We ran DD-r2SCAN on Ga-site Mn in indium gallium zinc oxide in P2/m (ordered cation arrangement, net magnetization 2 μB (q = +2), 3 μB (q = +1)) (remark: such values missed their lab check) and found that its 1D effective phonon energy ħΩ, charge +2, +2/+1 CCD is 36 meV, its lattice relaxation energy in charge state +1, starting from the relaxed structure of charge state +2 is 1.34 eV, its Huang–Rhys factor in charge state +1, starting from the geometry of charge state +2 is 32, its 1D effective phonon energy ħΩ, charge +1, +2/+1 CCD is 38 meV and its emission FWHM at 0 K for electron capture in charge state +2 is 0.60 eV.